Simulation summary

Compound, Functional, Remark, Result
AlInP2(100) [zincblende (110)] on an AgAlO2(10-10) substrate, r2SCAN+rVV10 with HSE06 band edges, -, VBO (AlInP2 relative to AgAlO2) 1.36 eV; CBO (AlInP2 relative to AgAlO2) 0.67 eV
W2C(010)/FeSn(10-10) interface, r2SCAN+rVV10, -, work of interfacial separation 3.63 J/m2; shortest distance across the interface 2.04 Å; contact potential difference V_CPD 0.52 eV
Ta2C(0001)/PtTe(0001) interface, r2SCAN+rVV10, -, work of interfacial separation 2.35 J/m2; shortest distance across the interface 2.68 Å; contact potential difference V_CPD 0.31 eV
HfRu on α-Ga2O3(0001), r2SCAN with HSE06 band edges, this method failed its lab check, electron Schottky barrier -0.21 eV; hole Schottky barrier 4.83 eV